Computed values

Compound & Symmetry & System & Functional & Remark & Result \\
\hline
crystalline ScF$_3$ & Pm-3m & etch reaction ScF3(s) + 2 HCOOH(g) → ScF(HCOO)2(g) + 2 HF(g) & ωB97M-V//r2SCAN+rVV10 & only r2SCAN+rVV10 has a lab check's verdict & overall energy of reaction per atom etched 3.31 eV \\
the reaction SiClF3* → SiF3* + Cl* on Ni/Si-terminated NiSi(111) & - & - & harmonic transition-state theory on rev-vdW-DF2 & this method missed its lab check on barriers & log10(k$_f$/s⁻¹) at 200 °C 6.9; log10(k$_f$/s⁻¹) at 300 °C 7.8; log10(k$_f$/s⁻¹) at 400 °C 8.5; log10 of the site-normalized backward rate constant in s⁻¹ at unit coverages, 300 °C -3.4; log10 of the reaction probability per incident gas molecule at 300 °C -5.7 \\
4H-silicon carbide & P6$_3$mc & interstitial Ti atom ($\mathrm{Ti_{i}}$), total magnetization (μB): 3 for q = +1, 2 for q = 0 & HISS & the spin is unsure; such values missed their lab check & E$_{rel}$ (q = +1, from the q = 0 geometry) 0.33 eV; electron–phonon coupling strength (Huang–Rhys factor) in charge state +1, from the geometry of charge state 0 5.0; ħΩ (charge +1, +1/0 configuration coordinate) 56 meV; E$_{rel}$ (q = 0, from the q = +1 geometry) 0.29 eV; electron–phonon coupling strength (Huang–Rhys factor) in charge state 0, from the geometry of charge state +1 4.5; ħΩ (charge 0, +1/0 configuration coordinate) 53 meV \\
bond scission in MoOI$_2$* yielding MoOI* + I* on hexagonal MoSi$_2$(10$\bar{1}$1) terminated by Si atoms & - & - & harmonic transition-state theory on rev-vdW-DF2 & this method missed its lab check on barriers; the barrier may be too low, as DFT didn't follow the whole path & log10(k$_f$/s⁻¹) at 200 °C 4.5; log10(k$_f$/s⁻¹) at 300 °C 5.9; log10(k$_f$/s⁻¹) at 400 °C 6.8 \\
gas-phase reaction Ta(O)Me3 → Ta(O)Me2 + Me & - & - & ωB97M(2)//PBE0-D3(BJ) & - & BDE at 298 K 342.2 kJ mol⁻¹ \\
m-ZrO$_2$($\bar{1}$11) hydroxylated with 4.5 bridging OH nm⁻² & - & inhibitor layer of bis(dimethylamino)dimethylsilane (bound by SiMe2(NMe2)2 + H* → SiC4H12N* + C2H7N), A = 1.33 nm² per cell & ωB97M-V//r2SCAN+rVV10 & r2SCAN+rVV10 missed its lab check on layers' densities and losses & coverage at saturation, defined by site exhaustion or by further molecules gaining over 0.5 eV less than the first 2.3 molecules per nm² \\
gaseous Sr(OiPr)2 & - & - & PBE0-D3(BJ) & - & dipole moment μ 4.39 D; orbital energy of the HOMO -6.27 eV; calculated ΔE$_{HOMO}$-LUMO 4.90 eV; zero-point vibrational correction 507.6 kJ mol⁻¹; standard molar entropy at 298 K 500 J/(mol K); harmonic frequency of the strongest IR band 1208 cm⁻¹ \\
alpha-quartz silica & P3$_2$21 & vacancy–C defect pair ($\mathrm{Va_{Si}}$–$\mathrm{C_{Si}}$), charge -3, spin 1/2, about C1 symmetry, nucleus: Si with 4 O at 1.58 to 1.65 Å, 3.59 Å from the atom with the most spin & HSE06 & HSE06, which gave the structure, may spread the hole too far; the isotropic part lacks core polarization & smallest-magnitude principal value of the ²⁹Si hyperfine tensor -15.9 MHz; ²⁹Si principal hyperfine coupling constant (intermediate in magnitude) -16.5 MHz; largest-magnitude principal value of the ²⁹Si hyperfine tensor -30.5 MHz \\
the gas-phase dissociative ionization e⁻ + Al(CF3)2 → Al(CF3)⁺ + CF3 + 2 e⁻ & - & - & B2GP-PLYP-D3(BJ)//ωB97X-D3(BJ) & not checked against measurements & thermochemical threshold at 0 K 10.21 eV \\
amorphous multicomponent oxide with In, Ga and Zn cations in a mole ratio of 2:2:1 & - & In atom (neighbours O at 2.12, 2.15, 2.19, 2.20, 2.22 and 2.35 Å; nearest metal Zn at 2.92 Å), melt-quench model no. 3, without defects & r2SCAN & not checked against measurements; a learned potential made the glass & initial-state In 1s core-level binding energy shift relative to the In average in the defect-free film -0.28 eV \\
gallium arsenide & - & Si at the As position ($\mathrm{Si_{As}}$), charge -1, atom: Ga with 1 Si at 2.37 Å and 3 As at 2.47 Å, 2.4 Å from the defect & HSE06 ΔSCF on r2SCAN geometries & such values missed their lab check, which had only other elements; one k-point can split like atoms by about 0.3 eV & change in gallium 2p binding energy from its perfect-crystal value -0.62 eV \\
conversion of adsorbed CoCl$_2$ and adsorbed aluminum into adsorbed AlCl and adsorbed CoCl on Co(0001) & - & - & harmonic transition-state theory on r2SCAN+rVV10//rev-vdW-DF2 & the same calculation in rev-vdW-DF2 missed its lab check on barriers; the saddle has no imaginary mode on a rigid slab; the saddle is only one stage's, and another may be higher; DFT didn't follow the whole path & log10 of the forward rate coefficient in s⁻¹ per surface site at 200 °C, for unit coverages of the reactants 12.8; log10 of the forward rate coefficient in s⁻¹ per surface site at 300 °C, for unit coverages of the reactants 12.8; log10 of the forward rate coefficient in s⁻¹ per surface site at 400 °C, for unit coverages of the reactants 12.8; log10 of the site-normalized backward rate constant in s⁻¹ at unit coverages, 300 °C 5.5 \\